crystal  symmetry  case  theory  remark  result
4H-SiC  P63mc  C on Si's site next to a vacancy of Si, on the hexagonal site of Si and the hexagonal site of Si, net spin 1 μB at charge +1 and 0 μB at charge 0  HISS  the same atoms are lower as another defect; may be a broken-symmetry spin state; the spin is unsure; the carrier changes its orbital on the way; from an extrapolated curve; such barriers missed their lab check, and real ones can be far lower  classical electron capture barrier at charge +1 from the configuration coordinate diagram 0.20 eV
sapphire (Al₂O₃)  -  V_O–Ge_Al complex, net spin moment: 0 μB for charge +1, 1 μB for charge 0  DFT-HSE06  such barriers missed their lab check, and real ones can be far lower  classical electron capture barrier at charge +1 from the configuration coordinate diagram 0.20 eV; Marcus barrier for electron capture in charge state +1 0.21 eV
Si  -  Oᵢ–Zn_Si complex, N↑ − N↓ equivalent to 0 μB at q = 0 and 1 μB at q = -1, higher-lying local minimum at q = 0  DD-r²SCAN  from an extrapolated curve; such barriers missed their lab check, and real ones can be far lower  classical electron capture barrier at charge 0 from the configuration coordinate diagram 0.04 eV
alpha-quartz SiO₂  -  Oᵢ–P_Si complex, N↑ − N↓ equivalent to 1 μB at q = 0 and 0 μB at q = -1, higher-lying local minimum at q = -1  DFT-r2SCAN  from an extrapolated curve; such barriers missed their lab check, and real ones can be far lower  classical barrier for hole capture at charge state -1 (configuration-coordinate diagram) 0.58 eV
monoclinic ZrO2  P21/c  Ag on Zr's site, net spin 0 μB at charge +1 and 1 μB at charge 0  DFT-HSE06  the same atoms are lower as another defect; the spin is unsure; one charge is never the lowest (negative U); the carrier changes its orbital on the way; one vibration describes it poorly; the host also self-traps holes; from an extrapolated curve; such barriers missed their lab check, and real ones can be far lower  classical barrier for hole capture at charge state 0 (configuration-coordinate diagram) 0.33 eV
β-Ga₂O₃  C2/m, #12  V_O–S_O complex, O sites: CN = 3 to Ga, d_avg = 1.91 Å, and CN = 3 to Ga, d_avg = 1.91 Å, M = 0 μB (q = +2), 1 μB (q = +1), metastable at q = +2  HISS  one charge is never the lowest (negative U); one vibration describes it poorly; the host also self-traps holes; such barriers missed their lab check, and real ones can be far lower  classical barrier for hole capture at charge state +1 (configuration-coordinate diagram) 1.51 eV
GaN  -  V_Ga–Ca_Ga complex, net spin moment: 2 μB for charge -2, 1 μB for charge -3  DFT-r2SCAN  one charge is never the lowest (negative U); the pair isn't bound at some charges; from an extrapolated curve; such barriers missed their lab check, and real ones can be far lower  classical electron capture barrier at charge -2 from the configuration coordinate diagram 0.07 eV; classical barrier for hole capture at charge state -3 (configuration-coordinate diagram) 1.49 eV
rutile SnO₂  P4₂/mnm, #136  Cd_Sn, net spin moment: 2 μB for charge 0, 1 μB for charge -1  DFT-r2SCAN  the carrier changes its orbital on the way; from an extrapolated curve; such barriers missed their lab check, and real ones can be far lower  classical electron capture barrier at charge 0 from the configuration coordinate diagram 0.39 eV
GaP  -  Sb_Ga, net spin moment: 0 μB for charge +2, 1 μB for charge +1  DFT-HSE06  from an extrapolated curve; such barriers missed their lab check, and real ones can be far lower  classical electron capture barrier at charge +2 from the configuration coordinate diagram 1.44 eV
InGaZnO4  P2/m  Mg on Zn's site next to N on O's site, with its cations ordered, on the O site with 2 Ga + 2 Zn neighbours at a mean 1.99 Å, net spin 1 μB at charge +2 and 0 μB at charge +1, in a metastable form at charge +1  DFT-r2SCAN  one charge is never the lowest (negative U); the pair isn't bound at some charges; such barriers missed their lab check, and real ones can be far lower  classical barrier for hole capture at charge state +1 (configuration-coordinate diagram) 0.08 eV
rutile TiO2  P42/mnm  Ni on Ti's site, net spin 0 μB at charge 0 and 1 μB at charge -1  HISS  the same atoms are lower as another defect; the spin is unsure; a lower electronic state was found; depends on the cell's size; the host also self-traps holes; such barriers missed their lab check, and real ones can be far lower  classical barrier for hole capture at charge state -1 (configuration-coordinate diagram) 0.07 eV; Marcus barrier for hole capture in charge state -1 0.07 eV
ordered Hf₀.₅Zr₀.₅O₂  Pc, #7  Hᵢ–W_Hf complex, N↑ − N↓ equivalent to 1 μB at q = +2 and 2 μB at q = +1, higher-lying local minimum at q = +1  DFT-r2SCAN  the pair isn't bound at some charges; from an extrapolated curve; such barriers missed their lab check, and real ones can be far lower  classical electron capture barrier at charge +2 from the configuration coordinate diagram 0.34 eV
wurtzite AlN  P63mc  Mo on Al's site, net spin 0 μB at charge +3 and 1 μB at charge +2  DFT-HSE06  such barriers missed their lab check, and real ones can be far lower  classical barrier for hole capture at charge state +2 (configuration-coordinate diagram) 0.02 eV; Marcus barrier for hole capture in charge state +2 0.02 eV
wurtzite ZnO  P63mc  Si on Zn's site next to a vacancy of O, net spin 1 μB at charge +3 and 0 μB at charge +2  DFT-HSE06  one charge is never the lowest (negative U); the pair isn't bound at some charges; from an extrapolated curve; such barriers missed their lab check, and real ones can be far lower  classical electron capture barrier at charge +3 from the configuration coordinate diagram 0.07 eV
sinoite (Si₂N₂O)  -  F_O, N↑ − N↓ equivalent to 1 μB at q = 0 and 0 μB at q = -1, higher-lying local minimum at q = -1  DFT-HSE06  one charge is never the lowest (negative U); from an extrapolated curve; such barriers missed their lab check, and real ones can be far lower  classical barrier for hole capture at charge state -1 (configuration-coordinate diagram) 2.29 eV
cubic Y2O3  Ia-3  Sc on Y's site, on the Y site with 6 O neighbours at a mean 2.28 Å, net spin 0 μB at charge 0 and 1 μB at charge -1  DFT-r2SCAN  from an extrapolated curve; such barriers missed their lab check, and real ones can be far lower  classical electron capture barrier at charge 0 from the configuration coordinate diagram 0.28 eV; Marcus barrier for electron capture in charge state 0 0.29 eV
AlAs  -  V_Al, net spin moment: 1 μB for charge -2, 0 μB for charge -3  DD-r²SCAN  from an extrapolated curve; such barriers missed their lab check, and real ones can be far lower  classical barrier for hole capture at charge state -3 (configuration-coordinate diagram) 1.72 eV
monoclinic HfO₂  P2₁/c, #14  Oᵢ–Hᵢ complex, N↑ − N↓ equivalent to 1 μB at q = -2 and 0 μB at q = -3, higher-lying local minimum at q = -3  HISS  one charge is never the lowest (negative U); the pair isn't bound at some charges; one vibration describes it poorly; the host also self-traps holes; such barriers missed their lab check, and real ones can be far lower  classical barrier for hole capture at charge state -3 (configuration-coordinate diagram) 0.83 eV
tetragonal SrTiO₃  I4/mcm, #140  Ir_Ti, net spin moment: 3 μB for charge +2, 2 μB for charge +1  HISS  depends on the cell's size; may include a distortion of the host itself; from an extrapolated curve; such barriers missed their lab check, and real ones can be far lower  classical electron capture barrier at charge +2 from the configuration coordinate diagram 0.65 eV
zinc-blende BAs  -  Fe_B, net spin moment: 5 μB for charge 0, 4 μB for charge -1  DFT-r2SCAN  the spin is unsure; such barriers missed their lab check, and real ones can be far lower  classical barrier for hole capture at charge state -1 (configuration-coordinate diagram) 0.76 eV; Marcus barrier for hole capture in charge state -1 0.77 eV
rutile GeO₂  P4₂/mnm, #136  N_O, N↑ − N↓ equivalent to 1 μB at q = +4 and 0 μB at q = +3, higher-lying local minimum at q = +3  DD-r²SCAN  it has rearranged away from the named sites; the same atoms are lower as another defect; one charge is never the lowest (negative U); from an extrapolated curve; such barriers missed their lab check, and real ones can be far lower  classical electron capture barrier at charge +4 from the configuration coordinate diagram 0.41 eV
cubic In₂O₃  -  Nᵢ, N↑ − N↓ equivalent to 1 μB at q = +4 and 0 μB at q = +3, higher-lying local minimum at q = +3  DD-r²SCAN  the same atoms are lower as another defect; the carrier changes its orbital on the way; the host also self-traps holes; from an extrapolated curve; such barriers missed their lab check, and real ones can be far lower  classical barrier for hole capture at charge state +3 (configuration-coordinate diagram) 0.12 eV
C  Fd3̄m, #227  Cl_C, net spin moment: 2 μB for charge -1, 1 μB for charge -2  DD-r²SCAN  such barriers missed their lab check, and real ones can be far lower  classical electron capture barrier at charge -1 from the configuration coordinate diagram 0.01 eV; Marcus barrier for electron capture in charge state -1 0.00 eV
zinc-blende ZnS  -  S_Zn, net spin moment: 0 μB for charge +2, 1 μB for charge +1  DD-r²SCAN  the spin is unsure; a lower electronic state was found; such barriers missed their lab check, and real ones can be far lower  classical barrier for hole capture at charge state +1 (configuration-coordinate diagram) 0.02 eV